With HSE06, on r2SCAN's cells, we obtain for SrSnS3 in Pnma, no. 62 a slope of the HSE06 band gap with pressure of -21 meV per GPa and a HSE06 gap's slope with the logarithm of the volume of 1.16 eV.
With HSE06, on r2SCAN+rVV10's cells, we obtain for Rb5S2Cl in P21/c a slope of the HSE06 band gap with pressure of 124 meV per GPa and a HSE06 gap's slope with the logarithm of the volume of -1.53 eV.
Calculations on CsCuI2 in C2/c, no. 15 with HSE06, on r2SCAN+rVV10's cells yield a slope of the HSE06 band gap with pressure of 42 meV per GPa and a HSE06 gap's slope with the logarithm of the volume of -0.60 eV.
Calculations on PbPtF6 in R-3m, no. 166 with HSE06, on r2SCAN's cells yield a slope of the HSE06 band gap with pressure of -19 meV per GPa and a HSE06 gap's slope with the logarithm of the volume of 1.30 eV.
With HSE06, on r2SCAN+rVV10's cells, we obtain for Cs5S2Cl in P2_12_12_1, no. 19 a slope of the HSE06 band gap with pressure of 243 meV per GPa and a HSE06 gap's slope with the logarithm of the volume of -3.51 eV.
With HSE06, on r2SCAN+rVV10's cells, we obtain for Ba2YGaTe5 in Cmc2_1, no. 36 a slope of the HSE06 band gap with pressure of -63 meV per GPa and a HSE06 gap's slope with the logarithm of the volume of 2.01 eV.
With HSE06, on r2SCAN+rVV10's cells, we obtain for Ba4NI4Cl in I222, no. 23 a slope of the HSE06 band gap with pressure of -194 meV per GPa and a HSE06 gap's slope with the logarithm of the volume of 3.82 eV.
Calculations on Cs4CaCdSe4 in Pban, no. 50 with HSE06, on r2SCAN+rVV10's cells yield a slope of the HSE06 band gap with pressure of 155 meV per GPa and a HSE06 gap's slope with the logarithm of the volume of -3.16 eV.
With HSE06, on r2SCAN+rVV10's cells, we obtain for CsAgF2 in P4/nmm, no. 129 a slope of the HSE06 band gap with pressure of 96 meV per GPa and a HSE06 gap's slope with the logarithm of the volume of -3.39 eV.
With HSE06, on r2SCAN's cells, we obtain for HgPtF4 in I4/mcm, no. 140 a slope of the HSE06 band gap with pressure of 60 meV per GPa and a HSE06 gap's slope with the logarithm of the volume of -5.46 eV.
Calculations on Ba2LaGaTe5 in Cmc2_1, no. 36 with HSE06, on r2SCAN+rVV10's cells yield a slope of the HSE06 band gap with pressure of -59 meV per GPa and a HSE06 gap's slope with the logarithm of the volume of 1.79 eV.
Calculations on Ba4NI4F in I222, no. 23 with HSE06, on r2SCAN+rVV10's cells yield a slope of the HSE06 band gap with pressure of -140 meV per GPa and a HSE06 gap's slope with the logarithm of the volume of 3.52 eV.